{"formula": "monoclinic As1 Ru1 Se1", "sg": "P21, #4", "xc": "DFT-r2SCAN", "hole mass (harmonic mean over directions) [m_e]": 0.876}
{"formula": "tetragonal Hf2 Pd9 Sn1", "sg": "P4/mmm, #123", "case": "neutral antisite palladium on the hafnium sublattice, 24-atom cell, chemical potentials of the pure elements", "xc": "DFT-r2SCAN", "defect formation energy [eV]": 3.49}
{"formula": "orthorhombic ordered Mg0.5Zn0.5O", "sg": "Pna21, #33", "case": "(100)-oriented surface, 8.5 Å thick", "xc": "PBEsol+D3", "remark": "doubtful: it includes the strain energy of another functional's geometry", "surface energy [J/m2]": 1.60}
{"formula": "tetragonal Cr1 Mo1 N2 Nb1 W1", "sg": "P4mm, #99", "xc": "PBEsol+DMFT", "largest lasting moment of a d shell in the paramagnet [μB]": 1.728, "largest instantaneous moment of a d shell [μB]": 2.421}
{"formula": "orthorhombic Co2 Ni2 Pd1 Si10", "sg": "Imm2, #44", "xc": "revTPSS", "calculated band gap [eV]": 0.00}
{"formula": "MnAg7AuCu2", "sg": "Cm", "xc": "vdW-DF2", "remark": "doubtful: it includes the strain energy of another functional's geometry", "energy of formation [eV/atom]": 0.23}
{"formula": "tetragonal Co1 Ni4 Pd1", "sg": "P4mm, #99", "xc": "DFT-r2SCAN", "density of states within about 0.4 eV of the Fermi level [states/eV per atom]": 1.078, "spin polarisation near the Fermi level [%]": -71.68, "shear modulus (Hill average) [GPa]": 92.73, "Young's modulus (Hill average) [GPa]": 242.3, "elastic constant C11 [GPa]": 375.8, "elastic constant C12 [GPa]": 96.20}
{"formula": "monoclinic Al1 Cu1 S1 Se1", "sg": "Cc, #9", "case": "zinc on the aluminum site, 1 of 10 replaced", "xc": "DFT-r2SCAN", "lattice constant a [Å]": 7.709, "lattice constant b [Å]": 7.709, "lattice constant c [Å]": 6.595, "mean distance from the doped site to its 4 nearest neighbours [Å]": 2.380, "change in volume per atom [%]": 0.189}
{"formula": "MgNiSi", "sg": "Pnma", "case": "(010) surface, 9.9 Å film", "xc": "DFT (LDA)", "remark": "doubtful: it includes the strain energy of another functional's geometry", "surface energy [J/m2]": 1.63}
{"formula": "tetragonal Co2 Ni1 Pt1", "sg": "P4/mmm, #123", "case": "neutral interstitial oxygen atom, periodic cell with 32 atoms", "xc": "DFT-PBEsol", "density of states within about 0.4 eV of the Fermi level [states/eV per atom]": 1.105, "spin polarisation near the Fermi level [%]": -59.60, "net spin moment of the cell [μB]": 38.06, "largest spin moment on one atom [μB]": 1.823}
{"formula": "monoclinic Hg3 S2 Se1", "sg": "Cc, #9", "case": "(010)-oriented surface, 19.0 Å thick", "xc": "DFT-HSE06", "ionization energy [eV]": 5.90}
{"formula": "Zn6S3Se2Te", "sg": "P3m1", "case": "Li substituting for Zn (site 4 of 6), 1 in 18", "xc": "DFT-HSE06", "remark": "doubtful", "net spin moment of the cell [μB]": 0.000, "largest spin moment on one atom [μB]": 0.091}
{"formula": "face-centered cubic Pd", "case": "lithium on a lattice site, 1 of 27 replaced", "xc": "r2SCAN-L", "remark": "doubtful: it includes the strain energy of another functional's geometry", "substitution energy [eV]": -1.14}
{"formula": "tetragonal Co1 Ge3 Ti4", "sg": "I4/mcm, #140", "case": "(101)-oriented surface, 11.0 Å thick", "xc": "r2SCAN+rVV10", "work function [eV]": 4.11}
{"formula": "ZrPdAl5", "sg": "P4/mmm", "case": "Ni substituting for Al (11-fold site), 1 in 20", "xc": "DFT-HSE06", "substitution energy [eV]": -0.64}
{"formula": "tI32-BaGe3", "case": "neutral interstitial nitrogen atom, 32-atom cell, chemical potentials of the pure elements", "xc": "DFT-PBEsol", "defect formation energy [eV]": 0.78}
{"formula": "ScPdAu4", "sg": "C2/m", "case": "(010) surface, 8.6 Å film", "xc": "DFT-r2SCAN", "density of states within about 0.2 eV of the Fermi level [states/eV per atom]": 0.495}
{"formula": "Cr3C2", "sg": "R-3c", "case": "(0001) surface, 9.1 Å film", "xc": "DFT-HSE06", "remark": "doubtful: it includes the strain energy of another functional's geometry", "surface energy [J/m2]": 2.66}
{"formula": "tetragonal Ag1 Au1 Hf1 Zr1", "sg": "P4mm, #99", "case": "(110)-oriented surface, 4.9 Å thick", "xc": "DFT-HSE06", "work function [eV]": 4.11}
{"formula": "triclinic Al1 Co7 Si8", "sg": "P1, #1", "case": "closely spaced dopants", "xc": "DFT-PBEsol", "interaction energy of the pair (negative for attraction) [eV]": 0.151}
{"formula": "hexagonal Al1 Ba3 N3", "sg": "P63/m, #176", "case": "(11-20)-oriented surface, 8.0 Å thick", "xc": "PBEsol+D3(BJ)", "remark": "doubtful: it includes the strain energy of another functional's geometry", "surface energy [J/m2]": 1.31}
{"formula": "triclinic Li2 Se3 Sn2", "sg": "P-1, #2", "case": "lead on the tin site, 1 of 10 replaced", "xc": "r2SCAN+rVV10+SOC", "remark": "doubtful: the cells may differ in a second way, such as a distortion that only some of them made, so their differences needn't come from the stated change", "substitution energy [eV]": -0.22}
{"formula": "CoPdSi4", "sg": "R-3m", "case": "neutral Co vacancy, 24-atom cell", "xc": "OFR2", "density of states within about 0.4 eV of the Fermi level [states/eV per atom]": 0.255}
{"formula": "NiAs-type AlAs", "xc": "DFT (LDA)", "density of states within about 0.4 eV of the Fermi level [states/eV per atom]": 0.216}
{"formula": "monoclinic Bi1 Mg2 Pd3", "sg": "C2/m, #12", "xc": "GAM", "volume [Å³/atom]": 18.5}
{"formula": "tetragonal Pd4 Pt2 Ti1 Zr1", "sg": "P4/mmm, #123", "xc": "DFT-PBEsol", "volume [Å³/atom]": 15.2}
{"formula": "monoclinic Ca1 Rb2 Se4 Zn2", "sg": "C2/m, #12", "case": "(010)-oriented surface, 4.1 Å thick", "xc": "DFT-r2SCAN", "electron affinity [eV]": 1.82}
{"formula": "triclinic ordered Sn0.2Ge0.6Si0.2", "sg": "P1, #1", "xc": "DFT-HSE06", "density of states within about 0.4 eV of the Fermi level [states/eV per atom]": 0.025}
{"formula": "Cr3GeC", "sg": "Cmcm", "case": "neutral C-on-Ge antisite, 30-atom cell, from the pure elements", "xc": "DFT-PBEsol", "defect formation energy [eV]": 2.11}
{"formula": "monoclinic K2 Li2 O4 Pb1", "sg": "C2/m, #12", "case": "neutral missing lithium atom, periodic cell with 27 atoms", "xc": "r2SCAN+rVV10", "net spin moment of the cell [μB]": 1, "largest spin moment on one atom [μB]": 0.709}
{"formula": "MnCu4In", "sg": "P63mc", "case": "(10-10) surface, 4.2 Å film", "xc": "DFT-HSE06", "remark": "doubtful: it includes the strain energy of another functional's geometry", "surface energy [J/m2]": 1.23}
{"formula": "cubic Bi1 Cu6 P1 S8", "sg": "F-43m, #216", "xc": "PET-OMat-S (machine-learned potential)", "energy of formation [eV/atom]": -0.19}